two-atom system of uncharged Fe and Br in free space, pair potential normalized to the Coulomb repulsion of the bare nuclei, lowest electronic state obtained; scalar-relativistic r2SCAN (remark: not checked against measurements); φ(r = 1.2 Å) 0.00374; φ(r = 1.3 Å) 0.00246; φ(r = 1.4 Å) 0.00155; φ(r = 1.5 Å) 0.000889; φ(r = 1.6 Å) 0.000411; φ(r = 1.8 Å) -0.000174